Computed values

Task: estimate the HISS result for O-site Cl in amorphous Ga-Zn mixed oxide ([Ga]:[Zn] = 1:2) (3-fold O site, pre-defect distances 1.86/1.88 Å to Ga and 1.96 Å to Zn) (remark: a learned potential made the glass; not checked against measurements; one site in one model; includes a lasting rearrangement of the glass).
Answer: O vacancy filling energy relative to ½Cl2 (q = 0 empty, q = +1 filled, E_F at the CBM, negative if exothermic) -1.61 eV and O vacancy filling energy relative to ½Cl2 (q = +2 empty, q = +1 filled, E_F at the CBM, negative if exothermic) -3.35 eV